Mg3CTe (Pm-3m, cubic), -0.8% (001) biaxial strain by PBEsol → ΔE vs. the undeformed cell 1.078 meV/atom, mean in-plane normal stress in the tension-positive convention -1.216 GPa
zirconium titanate (Cmmm, orthorhombic), +3% shear, axes [100] and [010] by PBEsol → ΔE vs. the undeformed cell 1.323 meV/atom, σ_shear 1.235 GPa
wurtzite AlAs (P63mc), -3% biaxial strain in the (0001) plane by PBEsol → ΔE vs. the undeformed cell 21.98 meV/atom, mean in-plane normal stress in the tension-positive convention -5.266 GPa
Ga2SiO5 (Pnnm), -0.5% biaxial strain in the (010) plane by SevenNet-l3i5+D3(BJ) (machine-learned potential) → ΔE vs. the undeformed cell 0.443 meV/atom, mean in-plane normal stress in the tension-positive convention -1.206 GPa
AlGa6InN8 (Cm, monoclinic), under uniaxial strain of -1.5% in the [100] direction by PET-OMAD-S (machine-learned potential) → ΔE vs. the undeformed cell 2.361 meV/atom, σ_uniaxial (tensile > 0) -4.275 GPa
tantalum arsenide (I4_1md, tetragonal), +1% equibiaxial strain in (001), other strain components zero by PBEsol → ΔE vs. the undeformed cell 4.692 meV/atom, mean in-plane normal stress in the tension-positive convention 4.450 GPa
AlInZn3O6 (R3m, rhombohedral), +1% (0001) biaxial strain by PET-OMat-S (machine-learned potential) → ΔE vs. the undeformed cell 1.768 meV/atom, mean in-plane normal stress in the tension-positive convention 2.329 GPa
Ta2AsP (Imm2, orthorhombic), under uniaxial strain of +1.5% in the [010] direction by PBE → ΔE vs. the undeformed cell 2.318 meV/atom, σ_uniaxial (tensile > 0) 3.024 GPa
titanium monoselenide (P6_3/mmc, hexagonal), +2.4% equibiaxial strain in (0001), other strain components zero by SevenNet-l3i5 (machine-learned potential) → ΔE vs. the undeformed cell 12.97 meV/atom, mean in-plane normal stress in the tension-positive convention 4.612 GPa
HfSiC2 (P6_3mc, hexagonal), +1.6% (0001) biaxial strain by PBEsol (remark: doubtful) → ΔE vs. the undeformed cell 5.386 meV/atom
MgSnO2, freestanding sheet, uniaxially strained by +1.5% along a shortest lattice vector by PET-OMat-S+D3(BJ) (machine-learned potential) → ΔE vs. the undeformed cell 1.066 meV/atom, uniaxial stress (tension positive) 0.579 N/m
NbLaPb2O6 (Pmm2, orthorhombic), under uniaxial strain of -2% in the [001] direction by PBEsol → ΔE vs. the undeformed cell 0.895 meV/atom, σ_uniaxial (tensile > 0) -0.633 GPa
BaTiO3 (Amm2), -2.4% biaxial strain in the (001) plane, other dimensions held by PBEsol → ΔE vs. the undeformed cell 19.66 meV/atom, mean in-plane normal stress in the tension-positive convention -10.54 GPa
Sn2Cu5Ag (Pm, monoclinic), -0.5% (001) biaxial strain by SevenNet-0 (machine-learned potential) → ΔE vs. the undeformed cell 0.233 meV/atom, mean in-plane normal stress in the tension-positive convention -0.480 GPa
WSnO5 (Pm, monoclinic), -3.6% [001] uniaxial strain, lateral dimensions fixed by SevenNet-l3i5 (machine-learned potential) → ΔE vs. the undeformed cell 10.55 meV/atom, σ_uniaxial (tensile > 0) -6.693 GPa
SnHfO4 (Cmmm, orthorhombic), -2.25% equibiaxial strain in (001), other strain components zero by PET-OMat-S (machine-learned potential) → ΔE vs. the undeformed cell 17.26 meV/atom, mean in-plane normal stress in the tension-positive convention -10.24 GPa
2H delafossite copper indium oxide, -3.6% (0001) biaxial strain by PBEsol → ΔE vs. the undeformed cell 23.70 meV/atom, mean in-plane normal stress in the tension-positive convention -7.639 GPa
NbTaO5 (P2_1/m, monoclinic), -1.5% (001) biaxial strain by PET-OMAD-S (machine-learned potential) → ΔE vs. the undeformed cell 5.732 meV/atom, mean in-plane normal stress in the tension-positive convention -4.035 GPa
HfTiO4 (Pc), +1% biaxial strain in the (001) plane, other dimensions held by PBE → ΔE vs. the undeformed cell 2.879 meV/atom, mean in-plane normal stress in the tension-positive convention 4.566 GPa
HfSSe (P3m1, trigonal), +4.5% shear, axes [1-100] and [0001] by SevenNet-l3i5+D3(BJ) (machine-learned potential) → ΔE vs. the undeformed cell 2.333 meV/atom, σ_shear 0.737 GPa
InGaN2 (P3m1), +1.5% biaxial strain in the (0001) plane by GFN1-xTB (tight binding) → ΔE vs. the undeformed cell 3.095 meV/atom, mean in-plane normal stress in the tension-positive convention 2.277 GPa
Zn2Mg5O7 (R-3m, rhombohedral), under uniaxial strain of -2.25% in the [11-20] direction by CHGNet 0.3.0 (machine-learned potential) → ΔE vs. the undeformed cell 2.938 meV/atom, σ_uniaxial (tensile > 0) -4.491 GPa
ScB7N8 (Cm), +3% uniaxial strain along [010], other dimensions held by GFN1-xTB (tight binding) → ΔE vs. the undeformed cell 17.37 meV/atom, σ_uniaxial (tensile > 0) 19.78 GPa
Ag6InSn (P4/mmm), +3% biaxial strain in the (001) plane, other dimensions held by LDA (remark: doubtful) → ΔE vs. the undeformed cell 21.05 meV/atom
Ti3W4 (Fmmm), -1.6% uniaxial strain along [001] by PET-MAD-S 1.6 (machine-learned potential) → ΔE vs. the undeformed cell 2.632 meV/atom, σ_uniaxial (tensile > 0) -3.258 GPa
Pb6S3SeTe2 (C2/m), +0.5% biaxial strain in the (100) plane by PET-OMAD-S (machine-learned potential) → ΔE vs. the undeformed cell 0.382 meV/atom, mean in-plane normal stress in the tension-positive convention 0.422 GPa
PbSi4C5 (R3m, rhombohedral), -1.2% (0001) biaxial strain by PET-OMat-S (machine-learned potential) → ΔE vs. the undeformed cell 4.525 meV/atom, mean in-plane normal stress in the tension-positive convention -5.191 GPa
AlGa2P3 (I-4m2, tetragonal), under uniaxial strain of -0.5% in the [100] direction by MACE-MPA-0 (machine-learned potential) → ΔE vs. the undeformed cell 0.189 meV/atom, σ_uniaxial (tensile > 0) -0.580 GPa
Ag2Mo5 (Fmmm, orthorhombic), -1.5% (001) biaxial strain by PET-OMat-S (machine-learned potential) → ΔE vs. the undeformed cell 8.386 meV/atom, mean in-plane normal stress in the tension-positive convention -5.672 GPa
NaZnP (P4/nmm), +1.5% uniaxial strain along [001] by PBEsol → ΔE vs. the undeformed cell 0.692 meV/atom, σ_uniaxial (tensile > 0) 0.997 GPa
Cd5SeTe4 (R3m, rhombohedral), +0.8% (0001) biaxial strain by PBEsol → ΔE vs. the undeformed cell 0.763 meV/atom, mean in-plane normal stress in the tension-positive convention 0.582 GPa
WTiO5 (Pmn2_1, orthorhombic), under uniaxial strain of -2% in the [010] direction by PBE → ΔE vs. the undeformed cell 2.707 meV/atom, σ_uniaxial (tensile > 0) -3.469 GPa